Simulation summary

When LiSc2O2N (P-3m1) is calculated with r2SCAN+rVV10, the magnetic moment is 0.00 Bohr magnetons per atom.

We ran HSE06 on Cs6MgGe6Si2 (Pa-3) and found that its magnetic moment is 0.00 Bohr magnetons per atom.

When ZrAsP (P4/nmm) is calculated with r2SCAN+rVV10, the magnetic moment is 0.00 Bohr magnetons per atom.

When Y2CoVN4 (P21) is calculated with r2SCAN, the magnetic moment is 0.00 Bohr magnetons per atom.